First-principles data

When Mn on the Sc sublattice at the Σ5 (310)[001] symmetric tilt GB of Cu3Au-type Al3Sc (1.06 nm² per solute atom) is calculated with PBEsol (remark: not checked against measurements), the min E_seg vs. substitutional solute in bulk Al3Sc (E_seg < 0: segregation favored) is -0.41 eV.
We ran TASK on Si_In-H complex near the a-HfO2/a-In2O3 interface (z = 3.1 Å into amorphous In2O3, with z = 0 at interface 1) (remark: one site in one model; shallow levels aren't counted; includes a wider rearrangement of the stack) and found that its equilibrium trap charge state with EF at Ev of a-In2O3 is 4 e and its charge state of lowest formation energy at the conduction band minimum of amorphous In2O3 is 2 e.
We ran r²SCAN on GaN (wurtzite), Lu content 41.7% of cation sites (zero stress, one Ga28Lu20N48 SQS supercell, best unconstrained minimum-energy path found for switching 48 f.u.) (remark: not checked against measurements) and found that its barrier height for polarization switching is 66.2 meV per formula unit.
When an O atom (bonded to 4 Ga; 3.99 Å from the defect) at interstitial H (charge +1; as a hydroxyl; nearest metals Ga at 2.3 Å, Zn at 2.5 Å, Ga at 2.5 Å, Ga at 2.5 Å and Zn at 2.8 Å) in amorphous oxide with a metal composition of In:Ga:Zn = 1:4:1 is calculated with HSE06 on r2SCAN geometries (remark: such values missed their lab check; a learned potential made the glass), the ¹⁷O quadrupolar coupling constant C_Q is -2.98 MHz.
We ran RPBE//rev-vdW-DF2 on the reaction Si2H6* → 2 SiH3* on Si-terminated tetragonal MoSi2(112) precovered with 16.9 Si per nm² (lateral cell area: 1.24 nm²) (remark: the surface itself rearranges; the layer rearranges into a lower form than its reference; the layer has a lower arrangement that the search missed; counts from the reactant's rearranged layer) and found that its reverse barrier referenced to the products adsorbed separately is 2.66 eV.
When an O atom (bonded to 3 Ga at 1.84 to 1.96 Å) (the higher in coupling of 2 such) in amorphous GaZnO_x (Ga/Zn = 5/1) (pristine structure from quench run 2) is calculated with r²SCAN (remark: such values missed their lab check; a learned potential made the glass), the ¹⁷O quadrupolar coupling constant C_Q is 5.21 MHz and the quadrupolar asymmetry is 0.25.
We ran r²SCAN on a Ga atom (bonded to 5 O; to 6 O without the defect; 2.93 Å from the defect) at interstitial H (charge +1; as a hydroxyl; nearest metals In at 2.4 Å, In at 2.6 Å, Ga at 2.9 Å, In at 3.0 Å and Ga at 3.1 Å) in amorphous InGaZnO4 (remark: such values missed their lab check; a learned potential made the glass) and found that its ⁷¹Ga C_Q is -15.3 MHz and its quadrupolar asymmetry is 0.21.
We ran r²SCAN on Ru (hcp) sigma-7 (21-30)[0001] symmetric tilt boundary containing P (most stable interstitial site, solute coverage of 1 atom per 0.61 nm²) (remark: this method missed its lab check) and found that its ΔE_seg (bulk Ru substitutional reference, negative = exothermic segregation) is -1.65 eV.
When the reaction Si-O + HF → Si-F + H-O of one molecule with one Si-O bond in amorphous SiO2 (mean over 3 typical bonds) is calculated with r2SCAN+rVV10 (remark: barely checked against measurements; a learned potential made the glass; probably about 0.2 eV too low, to judge by coupled cluster on molecules), the ΔE‡ (relative to the separated gas molecule and glass) is 0.87 eV and the activation energy Ea from the lowest-energy pre-reaction state at the bond is 1.31 eV.
We ran r²SCAN on a freestanding 0.7 nm thick membrane with (110) surface orientation, made of Ta (tantalum) (Im-3m, No. 229) (slab of 3 atomic layers, ordered N adlayer (6.5 atoms/nm²) on the top surface, 300 K, transport along [001]) (remark: not checked against measurements) and found that its Sharvin conductance per unit width with EF shifted by -0.2 eV is 10.1 G₀/nm, its Sharvin conductance per unit width with EF shifted by -0.1 eV is 9.86 G₀/nm, its Sharvin conductance per unit width with EF shifted by +0.1 eV is 10.2 G₀/nm and its Sharvin conductance per unit width with EF shifted by +0.2 eV is 10.4 G₀/nm.
When a Cl atom (in ClHSi; bonded to Si, and to Ir of the surface) of reacted SiH2Cl2 (split into ClHSi (on Ir and O), OH (with O from the slab, with no bond to the surface) and Cl (on Ir)) on Ir(111), with a quarter layer of O in fcc hollows (2×2) (coverage 0.98 per nm²) is calculated with RPBE ΔSCF on r2SCAN+rVV10 geometries (remark: not checked against measurements; other products may be lower), the Cl 2p3/2 core-electron binding energy shift (ΔCEBE) relative to Cl bound to Si in an isolated SiH2Cl2 molecule once the adsorbate-free substrate's work function is added is -2.17 eV.
When initially bare Si0.5Ge0.5(100), with buckled dimers (p(2×2)), after adsorbing 3.3 HF per nm² (A = 1.23 nm² per surface cell) is calculated with r2SCAN+rVV10 (remark: one random arrangement of the alloy), the N_broken (back bonds, per cell) is 0.0.